Simulation summary

At the DD-PBE0 on HSE06 geometries level, Ca on Ga's site next to Ge on Ga's site in wurtzite GaN (P63mc) (charge +1, spin 1/2, about C1 symmetry, nucleus: Ga with 4 N at 1.92 to 1.96 Å, 1.96 Å from the atom with the most spin, the lower in isotropic coupling's size of 2 such) shows a quadrupole coupling eQVzz/h of ⁶⁹Ga of 20.6 MHz and a net spin on the atom (in its Voronoi cell) of -0.007 electrons.